{"compound": "amorphous SiO2 surface model (OH coverage = 4.1 nm⁻²)", "system": "band of the Si-O stretch of O bonded to Hf and Si (the lower in wavenumber of 2 such; 3 modes per cell) at the reacting site after the step O-H* + (O)2Hf(NEtMe)2* → (O)3Hf(NEtMe)* + HNEtMe (earlier: Hf(NEtMe)4 binds at O-H and loses NEtMe as HNEtMe, then the grafted group loses NEtMe as HNEtMe to another O-H), 1.5 nm² cell", "method": "r2SCAN+rVV10", "remark": "such values missed their lab check in r2SCAN+rVV10; one small patch, and a learned potential made the glass; the product may have lower forms", "harmonic vibrational frequency of the band's lowest mode [cm-1]": 946, "harmonic vibrational frequency of the band's highest mode [cm-1]": 995, "harmonic wavenumber ν̃ probed by a surface-normal electric field [cm-1]": 984, "harmonic frequency ω as probed by a surface-parallel IR field [cm-1]": 964}